Computed values

baddeleyite-type HfO2, (W_Hf + Mg_Hf) complex, charge -1, spin 1/2, about C1 symmetry, nucleus: Hf with 7 O at 2.04 to 2.23 Å, 3.42 Å from the atom with the most spin
functional: hybrid DFT (HSE06)
remark: hardly checked against measurements for such a metal; the isotropic part lacks core polarization
¹⁷⁷Hf Fermi contact hyperfine interaction: 22.5 MHz
axial part (A∥ − A_iso)/2 of the ¹⁷⁷Hf hyperfine tensor: 0.83 MHz

hafnon (HfSiO4), (V_Si + P_Si) complex, charge 0, spin 1/2, about C1 symmetry, nucleus: Hf with 8 O at 1.94 to 2.39 Å, 4.29 Å from the atom with the most spin
functional: PBEsol on HSE06 geometries
remark: the isotropic part lacks core polarization
¹⁷⁷Hf Fermi contact hyperfine interaction: 8.57 MHz
axial part (A∥ − A_iso)/2 of the ¹⁷⁷Hf hyperfine tensor: 0.97 MHz

ordered Hf0.5Zr0.5O2 (Pc), (Y_Zr + La_Hf) complex, polar orthorhombic phase, Hf and Zr in alternate (001) planes, charge -1, spin 1/2, about C1 symmetry, nucleus: Hf with 7 O at 2.07 to 2.20 Å, 2.13 Å from the atom with the most spin
functional: hybrid DFT (HSE06)
remark: this charge is never the stable one; the defect's images may have set the spin's place; the isotropic part lacks core polarization
¹⁷⁷Hf Fermi contact hyperfine interaction: -15.7 MHz
axial part (A∥ − A_iso)/2 of the ¹⁷⁷Hf hyperfine tensor: -0.49 MHz

hexagonal La2O3 (P-3m1), Hf on La's site next to N on O's site, charge +1, spin 1/2, on the O site with 6 La at a mean 2.73 Å, about C1 symmetry, nucleus: Hf with 5 O at 2.04 to 2.19 Å and 1 N at 2.32 Å, part of the defect, 2.32 Å from the atom with the most spin
functional: DD-PBE0 on HSE06 geometries
remark: this charge is never the stable one; the isotropic part lacks core polarization
¹⁷⁷Hf Fermi contact hyperfine interaction: -17.9 MHz
axial part (A∥ − A_iso)/2 of the ¹⁷⁷Hf hyperfine tensor: 0.39 MHz